MoSi2 (I4/mmm), randomly placed Ge atoms on Si sites, 3.2 per 100 lattice sites, or 5% of the Si sites
functional: GGA-PBEsol
d_min(Ge–Ge): 2.67 Å
shortest Ge–Mo distance: 2.61 Å
shortest Ge–Si distance: 2.61 Å
d_min(Mo–Mo): 3.17 Å
shortest Mo–Si distance: 2.56 Å
d_min(Si–Si): 2.56 Å